Simulation summary

LaRhCu in Pnma was studied in r²SCAN, where its modulus of rigidity equals 27 GPa and its Young's modulus E equals 73 GPa. Within r²SCAN, CdGe3La2 in #62 is found to have a modulus of rigidity of 40 GPa and a Young's modulus E of 101 GPa. LaYO3 in P3m1 was studied in r²SCAN, where its modulus of rigidity equals 37 GPa and its Young's modulus E equals 102 GPa. Within r²SCAN, Mg2N2Zn in #139 is found to have a modulus of rigidity of 63 GPa and a Young's modulus E of 162 GPa. Within r2SCAN+rVV10, HgMg2S3 in #36 is found to have a modulus of rigidity of 18 GPa and a Young's modulus E of 49 GPa. PPd5Zn in #123 was studied in r²SCAN, where its modulus of rigidity equals 61 GPa and its Young's modulus E equals 163 GPa. Rb2Te3Zr in #14 was studied in r2SCAN+rVV10, where its modulus of rigidity equals 7 GPa and its Young's modulus E equals 18 GPa. Within r2SCAN+rVV10, Sn2Te3 in R-3m is found to have a modulus of rigidity of 8 GPa and a Young's modulus E of 23 GPa. Within r²SCAN, Ba2O4Ta in #139 is found to have a modulus of rigidity of 57 GPa and a Young's modulus E of 149 GPa. Within r²SCAN, Bi3SbTe6 in #11 is found to have a modulus of rigidity of 7 GPa and a Young's modulus E of 20 GPa. Co7Pd in Fm-3m was studied in r²SCAN, where its modulus of rigidity equals 90 GPa and its Young's modulus E equals 234 GPa. Within r2SCAN+rVV10, Ag3Hg2In3Te8 in #81 is found to have a modulus of rigidity of 13 GPa and a Young's modulus E of 37 GPa.